DFT results

MgCp2 adsorbed on GaN(0001), with NH2 on three in four of the top Ga atoms and NH3 on the rest, coverage 0.95 per nm², intact by rev-vdW-DF2//r²SCAN+rVV10 (remark: not checked against measurements; the slab has an unscreened polarization field) => E_ad (negative values indicate attraction to the surface) -0.42 eV
MoF6 adsorbed on hydroxylated β-Ga2O3(010), with 5.8 terminal OH and 5.8 bridging OH per nm², coverage 0.73 per nm², intact by HSE06-D3//r²SCAN+rVV10 (remark: not checked against measurements; at best metastable, as a reacted form is lower in r2SCAN+rVV10; a bond of the surface opens) => E_ad (negative values indicate attraction to the surface) -1.18 eV